Simulation summary

crystal & symmetry & system & method & remark & heat of formation [eV atom⁻¹] & measured \\
\hline
ordered In₀.₅Ga₀.₅Se & #6 & - & DFT (LDA) & doubtful: it includes the strain energy of another functional's geometry & -0.5 & - \\
4H-SiC & - & - & DFT (LDA) & doubtful: it includes the strain energy of another functional's geometry & -0.2 & formation enthalpy -66.6 kJ/mol (4H) \\
GeSb₂STe₃ & #160 & 2D sheet, 1 layer & r²SCAN+rVV10 & doubtful: it includes the strain energy of another functional's geometry & -0.1 & - \\
YTaW₄ & #216 & - & DFT-r2SCAN & doubtful: it includes the strain energy of another functional's geometry & 0.1 & - \\
PbCdTe₂ & #160 & 2D sheet, 1 layer & PBE+D3(BJ) & - & 0.0 & - \\
ordered Ge₀.₅Si₀.₅C & #160 & - & DFT-PBE & - & 0.3 & - \\
TiNbSi₄ & #38 & - & PET-MAD-S 1.6 (machine-learned potential) & - & -0.5 & - \\
WMo₃Te₂S₆ & #6 & - & DFT-r2SCAN & doubtful: it includes the strain energy of another functional's geometry & -0.8 & - \\
AlGaSbBi & I212121 & - & PET-OMat-S+D3(BJ) (machine-learned potential) & - & 0.0 & - \\
CuSe & #216 & - & DFT-PBEsol & - & -0.1 & CuSe (P63/mmc): formation enthalpy -39.5 kJ/mol (298 K) \\
Y₂PBrCl₂ & #47 & - & DFT-PBEsol & - & -1.7 & - \\
GeSiO4 & Cmmm & - & DFT-PBE & doubtful: it includes the strain energy of another functional's geometry & -2.1 & - \\
Ge₂SiC & #8 & - & DFT-PBEsol & - & 0.5 & - \\
Hf₆CN₅ & #12 & - & AM05 & doubtful: it includes the strain energy of another functional's geometry & -1.9 & - \\
ordered Ge₀.₇₅Si₀.₂₅ & #12 & - & vdW-DF & doubtful: it includes the strain energy of another functional's geometry & 0.1 & - \\
HfPt₃Se₈ & #10 & - & SevenNet-0 (machine-learned potential) & doubtful: it includes the strain energy of another functional's geometry & -0.6 & - \\
Ti₂Sn₂MoSe₁₀ & #5 & - & rev-vdW-DF2 & - & -0.6 & - \\
Zr₂OsCu & #123 & - & WC & doubtful: it includes the strain energy of another functional's geometry & -0.3 & - \\
Ca10ZnCdO12 & C2/m & - & DFT-PBE & - & -2.7 & - \\
ordered Bi₂S₀.₅Se₂.₅ & #6 & - & PET-OMat-S+D3(BJ) (machine-learned potential) & - & -0.4 & - \\
NiCuAl₂ & #123 & - & PET-OMat-S (machine-learned potential) & - & -0.4 & - \\
Nb₃CoNi₇ & #8 & - & DFT-PBEsol & doubtful: it includes the strain energy of another functional's geometry & -0.3 & - \\
InAl₂GaO₆ & #146 & - & DFT-PBE & - & -2.3 & - \\
TaVB₄ & #71 & - & DFT-PBEsol & doubtful: it includes the strain energy of another functional's geometry & -0.7 & - \\
SiGe & Pm & - & PW91 & doubtful: it includes the strain energy of another functional's geometry & 0.0 & - \\
TiVSi₄ & #22 & - & PET-MAD-S 1.6 (machine-learned potential) & - & -0.5 & - \\
WSnSe₄ & #74 & - & LAK & doubtful: it includes the strain energy of another functional's geometry & -0.2 & - \\
HfZrSi2O8 & C222 & - & DFT-r2SCAN & - & -3.1 & - \\
Ga2AlNAs2 & I-4m2 & - & rev-vdW-DF2 & - & -0.2 & - \\
Ru₂Rh₄CoPtAl₈ & #107 & - & PET-OMat-S (machine-learned potential) & - & -0.9 & - \\
RbKNb₂O₆ & #38 & - & DFT-PBE & doubtful: it includes the strain energy of another functional's geometry & -2.5 & - \\
RuIr₃O₈ & #65 & - & DFT-PBE & - & -0.9 & - \\